Computed values

At the r2SCAN+U and HSE06 level, åkermanite-type Ba2Ge2MnO7 shows a highest polar LO phonon frequency of 853 cm-1. At the r²SCAN level, KGa3 (I-4m2) shows a highest polar LO phonon frequency of 285 cm-1. At the r2SCAN+U and HSE06 level, Fe10O11 (P-1) shows a highest polar LO phonon frequency of 604 cm-1. According to r²SCAN, KBOC (R3m) has a highest polar LO phonon frequency of 1439 cm-1. According to PBEsol+U, InRh5S8 (F-43m) has a highest polar LO phonon frequency of 385 cm-1. At the r2SCAN and r2SCAN+rVV10 level, AlGeTe3 (P-31m) shows a highest polar LO phonon frequency of 301 cm-1. According to r²SCAN, PtSnO4 (I41md) has a highest polar LO phonon frequency of 752 cm-1. At the r²SCAN level, Cu2HgS4Si (Pmn2_1) shows a highest polar LO phonon frequency of 531 cm-1. At the r²SCAN level, AsO6ScZn2 (C2/c) shows a highest polar LO phonon frequency of 754 cm-1. According to GGA-PBEsol, Gd3InO6 (R-3) has a highest polar LO phonon frequency of 583 cm-1. According to r2SCAN+U+rVV10 and HSE06, C4H12Cu3Mo2N2O10 (P-1) has a highest polar LO phonon frequency of 3569 cm-1. At the r2SCAN and r2SCAN+rVV10 level, Sr2Hf3S8 (C2/m) shows a highest polar LO phonon frequency of 363 cm-1.